First-principles data

We ran PBEsol on AgGaSe₂O₈ (C2/m) (-1% equibiaxial strain in (001)) (remark: without LO-TO splitting) and found that its highest Γ-point phonon frequency is 918 cm⁻¹.
We ran HSE06 on CoIrGe₂ (Pmn2₁) (uniaxial strain ε = +1% along [010]) (remark: doubtful: it relaxed to a cell whose proportions differ from the given one's by over 8%) and found that its atomic volume is 14.0 Å^3/atom.
When SrPdCuZn (R3m) is calculated with PET-OMAD-S (machine-learned potential), the atomic volume is 20.9 Å^3/atom.
We ran HSE06 on Ba₂Te₂SeS (P1) (-2.4% equibiaxial strain in (001)) and found that its calculated electronic band gap is 1.23 eV.